crystal & case & theory & remark & result \\
\hline
amorphous phase of In-Ga-Zn-O with 1:4:1 cation stoichiometry & Ga atom (bonded to 4 O; 3.02 Å from the defect) at interstitial H (charge +1; as a hydroxyl; nearest metals Ga at 2.3 Å, Zn at 2.4 Å, Zn at 2.4 Å, Ga at 2.7 Å and Ga at 3.0 Å) & DFT (r2SCAN) & not checked against measurements; a learned potential made the glass; without the cell's charged background, about 0.2 eV higher per unit of positive charge; with the core hole its sign may differ & ΔEB(Ga 1s, initial state) with respect to the pristine-film Ga average 0.12 eV; Ga 1s binding energy shift without final-state effects, relative to the same atom in the absence of the defect -0.21 eV \\
a free-standing (001) film of 6 cation layers cut from tetragonal (P42/nmc) ZrO2 & indexed on a 3.6 × 3.6 × 5.2 Å cell, in-plane lattice relaxed, with areas as cut, bare & one-shot HSE06 on r2SCAN+rVV10 orbitals and geometries & not checked against measurements; the film left that phase as it relaxed, and what it became depends on the search & slab energy in excess of the bulk crystal divided by the total area of both surfaces 0.663 J m⁻²; E − E(bulk monoclinic P21/c) 275.0 meV per cation \\